Computed values

r²SCAN+rVV10 run on SrRh4Bi12 (Im-3) finished: cell volume per atom = 27.2 Å³ per atom
r²SCAN+rVV10 run on monoclinic potassium hexachlorotellurate finished: elastic stiffness C44 = 9.7 GPa, elastic stiffness C55 = 8.6 GPa, elastic stiffness C66 = 5.6 GPa, elastic stiffness C15 = 1.1 GPa, elastic stiffness C25 = -0.8 GPa, elastic stiffness C35 = -1.4 GPa